First-principles data

With PBEsol, we obtain for PdSnZr (space group F4̄3m) (remark: doubtful) an ε(0) of 23.7. Calculations on AsBiF₁₂Li₂ (space group P1̄) (uniaxial strain ∥ [001]: +0.5%) with PBE yield a mean atomic volume of 13.9 A^3/atom. With GLLB-SC, we obtain for a sheet of SbCl3 a calculated energy band gap of 4.59 eV. With GW (G₀W₀@PBE), we obtain for AlN (space group F-43m) (-0.8% biaxial strain in the (110) plane) a calculated energy band gap of 4.68 eV. Measurements on unstrained AlN (zincblende, F-43m) find a band gap of 5.4 eV (298 K). Calculations on InAlO3 (space group R32) with PBE (remark: doubtful) yield a hole conductivity effective mass (directional harmonic mean) of 1.736 mₑ. Calculations on AgCl (space group P6₃mc) with PBEsol yield a B_0 of 39 GPa. Experiment gives AgCl (Fm-3m) a bulk modulus of 43.4 GPa (295 K, calculated from measured elastic constants). With LDA, we obtain for TaTiN2 (space group P4/mmm) (+2.4% biaxial strain in the (001) plane, other dimensions held) a density of states N(E) averaged over approximately E_F ± 0.2 eV of 0.440 states/eV per atom, a mean Fermi velocity ⟨v_F⟩ of 8.382 10⁵ m/s, an energy difference ΔE with respect to the unstrained lattice of 29.14 meV atom⁻¹ and an average in-plane stress (tensile positive) of 18.74 GPa. Calculations on GeSi5N8 (space group Pm) (+1.6% biaxial strain in the (010) plane) with LDA yield an electron band mass of 0.77 mₑ. Calculations on AuGa₂Zn₂ (space group Ccc2) (under biaxial strain of -1% in the (010) plane) with PBE yield an energy difference ΔE with respect to the unstrained lattice of 1.203 meV atom⁻¹. Calculations on MoTe₄W (space group P6̄m2) (under biaxial strain of +4.5% in the (0001) plane) with rev-vdW-DF2 yield a mean atomic volume of 27.1 A^3/atom. With r2SCAN, we obtain for BiO₆Sr₂Ta (space group P2₁/c) a mean Sr-site bond distance (CN = 6) of 2.595 Å. Calculations on double perovskite Gd₂MgO₆Ti with PBE+U yield a mean atomic volume of 11.9 A^3/atom. Calculations on La₂NbSc (space group Pmm2) with LDA (remark: doubtful) yield a mean nearest-neighbor separation of 3.111 Å. With PBEsol, we obtain for Co₅Fe₂Ni (space group P4/mmm) (uniaxial strain ∥ [001]: -1%) an a-axis length of 2.453 Å, a lattice constant c of 13.99 Å, a density ρ of 9.169 g/cm^3, a mean nearest-neighbor separation of 2.443 Å, a distance from nickel to the closest atom in its first coordination shell of 2.446 Å and a maximum first-shell Ni–neighbour separation r_max of 2.453 Å. Calculations on double perovskite Ba2FeMoO6 (space group Fm-3m) with RPBE yield a calculated energy band gap of 0.00 eV. Calculations on Cd2ZnS2Se (space group I-4m2) (-0.5% biaxial strain in the (001) plane) with PBEsol yield a mean atomic volume of 23.8 A^3/atom.